Calculated properties

- Sr2HgP2 (space group Cmc21, #36), As_P (8-fold site), 1-in-12 replacement: DD-PBE0 theoretical widest gap near the Fermi level 0.922 eV, theoretical gap between filled and empty levels 0.922 eV
- Ca2CdAsSb (space group Cmc21, #36), (100) face, thickness t = 8.8 Å: GGA-PBEsol electron affinity 3.10 eV
- HAlSO5 (space group C2/c), Pb substituting for Al, 1 in 4: LDA net spin moment of the cell 1 μB, largest spin moment on one atom 0.273 μB
- chalcopyrite ZnSnP2 (space group I-42d), W substituting for Sn, 1 in 8: r2SCAN+rVV10 substitution energy 1.82 eV